DFT results

[SOGGA] ordered Mg0.8Zn0.2Cu (P4/mmm): density of states within about 0.4 eV of the Fermi energy = 0.285 states/eV per atom
[r²SCANh] Hg4Mg6S2TeSe7 (Pm): calculated energy band gap = 0.63 eV
[MACE-MPA-0 (machine-learned potential)] CoNiInSb (P21), (0 0 1) face, film 15.3 angstroms in thickness: surface energy per unit area = 0.45 J/m^2
[PET-OMat-S (machine-learned potential)] PdNi2B (Cmcm), (001) surface, 10.0 Å film: surface energy per unit area = 1.92 J/m^2
[DFT-r2SCAN] YbAu2Si2, slab cut parallel to the (100) plane, ca. 11 Å thick, outermost gold exchanged for silver: work function φ = 4.37 eV
[vdW-DF-C09] LaAuZnAs2 (P3m1), neutral As antisite on the Zn site, 45-atom simulation cell: density of states within about 0.4 eV of the Fermi energy = 0.186 states/eV per atom
[PET-OMat-S (machine-learned potential)] Sc3Te2S2 (C2/m): bulk modulus = 55 GPa
[DFT-HSE06] CdIn2O4 (I41/amd), substitutional C impurity at the O site, on 1 of 16 sublattice sites: calculated largest energy gap near the Fermi level = 1.097 eV, calculated E_gap (HOMO-LUMO) = 1.097 eV, total magnetization of the cell = 2 Bohr magnetons, largest atomic spin magnetic moment = 0.730 Bohr magnetons
[DFT-PBEsol] Sc6Sb2As3Te (C2/m), neutral Sb vacancy, 36-atom cell: density of states within about 0.4 eV of the Fermi energy = 0.389 states/eV per atom
[PET-OMat-S (machine-learned potential)] TiCoGe2 (P4/nmm): heat of formation = -0.42 eV atom⁻¹
[DFT-HSE06] Pt (I4/mmm), (1 1 0) face, film 16.6 angstroms in thickness (remark: doubtful: it includes the strain energy of another functional's geometry): surface energy per unit area = 1.47 J/m^2; vs experiment: Pt (Fm-3m): mean surface energy 2.28 J/m² (polycrystal)
[DFT-r2SCAN] Ti2Ru3Ni2Al3 (P4mm), substitutional Pt impurity at the Ni site (next to 4 Al, 4 Ni, 2 Ru and 4 Ti), on 1 of 8 sublattice sites: a = 3.034 Å, c-axis length = 14.55 Å, mean distance between the dopant and its 14 nearest neighbours = 2.791 Å, change in cell volume per atom = 0.884 %
[HISS] MgZn5O6 (C2/m): calculated E_g^dir = 4.194 eV
[DFT-PBEsol] ordered InAs0.25Sb0.75 (C2/m), (0 1 0) face, film 8.3 angstroms in thickness: surface energy per unit area = 0.50 J/m^2
[vdW-DF-cx] CaScPt2Al (I-4m2), neutral Ca antisite on the Sc site, 45-atom simulation cell: density of states within about 0.4 eV of the Fermi energy = 0.551 states/eV per atom
[MS-B86bl] ZrTi3Pt4Pd8 (I4/mmm) (remark: doubtful: it includes the strain energy of another functional's geometry): heat of formation = -0.84 eV atom⁻¹